Computed values

InAg$_{3}$Ca (1 0 0) surface in I4mm, No. 107, slab thickness = 6.2 Å by DFT (r2SCAN) => mean nearest-neighbour (NN) spacing 2.789 Å, slab thickness d between the centres of the outermost atoms 4.735 Å, minimum interatomic distance 2.695 Å
NiMgSi (1 0 0) surface in P4/nmm, No. 129, slab thickness = 7.7 Å by DFT (r2SCAN) => mean nearest-neighbour (NN) spacing 2.375 Å, slab thickness d between the centres of the outermost atoms 6.057 Å, minimum interatomic distance 2.217 Å
AuPd$_{5}$ (1 0 0) surface in C2/m, No. 12, slab thickness = 4.5 Å by DFT (r2SCAN) => mean nearest-neighbour (NN) spacing 2.767 Å, slab thickness d between the centres of the outermost atoms 2.504 Å, minimum interatomic distance 2.753 Å
TaYO$_{4}$ (1 0 0) surface in Pmn2$_{1}$, No. 31, slab thickness = 8.9 Å by hybrid DFT (HSE06) => mean nearest-neighbour (NN) spacing 1.938 Å, slab thickness d between the centres of the outermost atoms 8.561 Å, minimum interatomic distance 1.789 Å
Ga$_{2}$Co (0 1 0) surface in Cmcm, No. 63, slab thickness = 12.6 Å by DFT (r2SCAN) => mean nearest-neighbour (NN) spacing 2.432 Å, slab thickness d between the centres of the outermost atoms 11.26 Å, minimum interatomic distance 2.314 Å
Hf$_{2}$S$_{3}$, film with its surfaces parallel to the (010) planes, ≈11 Å thick, S → O substitution at the outermost S sites by DFT-PBEsol => mean nearest-neighbour (NN) spacing 2.303 Å, z$_{max}$ − z$_{min}$ of the atomic positions 7.718 Å, distance from a substituent to the closest unsubstituted atom of the slab 2.092 Å
Sc2Cu2Sn in Cmmm, (110) surface, 3.9 Å film by DFT (r2SCAN) => mean nearest-neighbour (NN) spacing 2.672 Å, slab thickness d between the centres of the outermost atoms 2.158 Å, minimum interatomic distance 2.654 Å
IrO3 in R-3c, (11-20) surface, 12.0 Å film by DFT (r2SCAN) => mean nearest-neighbour (NN) spacing 1.848 Å, slab thickness d between the centres of the outermost atoms 12.61 Å, minimum interatomic distance 1.722 Å